Calculated properties

PBEsol on HSE06 geometries run on diamond cubic silicon (Fd3̄m, No. 227), Siᵢ defect, charge +1, spin 1/2, about C3v symmetry, nucleus: Si with 4 Si at 2.35 to 2.38 Å, 3.06 Å from the atom with the most spin, mean of 3 alike (remark: this charge is never the stable one) finished: N↑ − N↓ in the atom's Voronoi cell = 0.021 electrons
HSE run on 4H-silicon carbide, nearest-neighbor P_{C}–Va_{C} pair, 4H polytype, charge +2, spin 1/2, on the quasi-cubic site of C and the quasi-cubic site of C, about C1 symmetry, nucleus: Si with 3 C at 1.83 to 1.87 Å, with the most spin finished: N↑ − N↓ in the atom's Voronoi cell = 0.201 electrons, s-projected spin magnetization within the atom's PAW sphere = 0.012 electrons, l = 1 component of the spin population in the atom's PAW sphere = 0.064 electrons, integrated d spin density inside the atomic PAW sphere = 0.006 electrons
PBEsol on HSE06 geometries run on HfO2 (Pca21), vacancy of Hf next to a vacancy of O, charge -1, spin 1/2, on the O site with 3 Hf at a mean 2.10 Å, about C1 symmetry, nucleus: Hf with 7 O at 2.03 to 2.25 Å, 2.08 Å from the atom with the most spin (remark: this charge is never the stable one; the electron may be partly the host's own) finished: N↑ − N↓ in the atom's Voronoi cell = -0.011 electrons
r²SCAN on HSE06 geometries run on beta-silicon nitride, nearest-neighbor B_{Si}–C_{Si} pair, charge +1, spin 1, about Cs symmetry, nucleus: C with 3 N at 1.37 to 1.39 Å, part of the defect, 2.85 Å from the atom with the most spin finished: N↑ − N↓ in the atom's Voronoi cell = 0.003 electrons
PBEsol on HSE06 geometries run on quartz (silica) (P3₂21, No. 154), nearest-neighbor N_{O}–Hᵢ pair, charge +1, spin 1/2, about C1 symmetry, nucleus: Si with 3 O at 1.58 to 1.59 Å and 1 N at 1.80 Å, 1.8 Å from the atom with the most spin, mean of 2 alike finished: N↑ − N↓ in the atom's Voronoi cell = -0.006 electrons